When a surface Hf atom (bonded to 6 O, and to Cl of the adsorbate; 1.8 Å below the adsorbate-free surface's top heavy atom) beside intact adsorbed AlMe2Cl on hydroxylated monoclinic HfO2(-111) surface (2.3 terminal OH/nm², 2.3 bridging OH/nm²) (adsorbate coverage of 0.76 per nm²) is calculated with PBEsol ΔSCF on r2SCAN+rVV10 geometries (remark: its lab check passed, but had no case like this; its calibration, in a metal, may not carry over; less sure for a transition metal in a compound), the Hf 4f7/2 binding energy (referenced to the vacuum level of the adsorbate-free surface, calibrated to one measured line) is 21.07 eV.